First-principles data

[hybrid DFT (HSE06)] NaGdSe2 in R-3m: calculated VBM–CBM gap = 2.71 eV
[hybrid DFT (HSE06)] CuGaTeS in Cc: calculated VBM–CBM gap = 1.65 eV
[hybrid DFT (HSE06)] ZnBe3Te4 in I-42m: calculated VBM–CBM gap = 2.76 eV
[hybrid DFT (HSE06)] CaZnO2 in Pnma: calculated VBM–CBM gap = 3.75 eV